Computed values

ferroelectric LiTaO3, Re substituting for Ta
functional: HSE06
highest stable defect charge state: 2 e

rhombohedral YOF (space group #166), As substituting for O
functional: r2SCAN with HSE06 band edges
remark: the carriers may be the host's own; a charge may not be stable; this method missed its lab check
highest stable defect charge state: 7 e

zircon (ZrSiO4), N substituting for O
functional: r2SCAN with HSE06 band edges
remark: a further charge may be stable; the carriers may be the host's own; a charge may not be stable; this method missed its lab check
highest stable defect charge state: 5 e

zinc-blende GaSb, vanadium substituting for Ga
functional: r2SCAN+rVV10 with HSE06 band edges
remark: a charge may not be stable; a further charge may be stable; this method missed its lab check
highest stable defect charge state: 0.00 e
lowest thermodynamically stable charge state: -1 e

isolated niobium adatom on an unsupported 2H-MoS2 monolayer
functional: HSE06
most positive thermodynamically stable charge: 2 e
minimum stable charge state: 0.00 e

hafnon (HfSiO4), K substituting for Si
functional: DD-RSH-CAM
highest stable defect charge state: 3 e
lowest thermodynamically stable charge state: -3 e

zinc-blende ZnS (space group F-43m), K on Zn's site
functional: r2SCAN with HSE06 band edges
remark: this method missed its lab check
highest stable defect charge state: 1 e
lowest thermodynamically stable charge state: -1 e

ordered AlSb0.5As0.5 (space group #115), Cd substituting for Al, atomically ordered alloy
functional: DD-RSH-CAM
remark: a further charge may be stable; this method missed its lab check
highest stable defect charge state: 0.00 e
lowest thermodynamically stable charge state: -1 e

1T-HfS2 (space group #164), Ar interstitial defect
functional: r2SCAN+rVV10 with HSE06 band edges
remark: the carriers may be the host's own; a lower state may be missing; a charge may not be stable; a further charge may be stable
highest stable defect charge state: 2 e
lowest thermodynamically stable charge state: 0.00 e

PbZrO3 (space group #55), Ag substituting for Zr
functional: HSE06
remark: a charge may not be stable; the carriers may be the host's own
highest stable defect charge state: 1 e

ordered AlSb0.75As0.25 (space group #215), Si substituting for Al, atomically ordered alloy
functional: r2SCAN+rVV10 with HSE06 band edges
remark: this method missed its lab check
highest stable defect charge state: 1 e
lowest thermodynamically stable charge state: 0.00 e

galena (PbS), Si substituting for Pb
functional: r2SCAN+rVV10 with HSE06 band edges
remark: this method missed its lab check
highest stable defect charge state: 2 e
lowest thermodynamically stable charge state: 0.00 e

CuAu-ordered GaAlAs2 (space group P-4m2), Sr on Ga's site, an ordered alloy
functional: DD-RSH-CAM
remark: a lower state may be missing; a further charge may be stable; this method missed its lab check
highest stable defect charge state: 1 e
lowest thermodynamically stable charge state: -1 e

ordered AlSb0.125As0.875 (space group #216), Na substituting for Al, ordered alloy, 16e site, CN = 4 (As), mean bond 2.48 Å
functional: r2SCAN with HSE06 band edges
remark: a further charge may be stable
highest stable defect charge state: 0.00 e
lowest thermodynamically stable charge state: -2 e

luzonite Ga0.75Al0.25As, Mo interstitial defect, atomically ordered alloy
functional: r2SCAN with HSE06 band edges
remark: a lower state may be missing
highest stable defect charge state: 2 e
lowest thermodynamically stable charge state: 0.00 e

rutile MgF2 (space group #136), Ba substituting for Mg
functional: HSE06
remark: a further charge may be stable
highest stable defect charge state: 1 e
lowest thermodynamically stable charge state: 0.00 e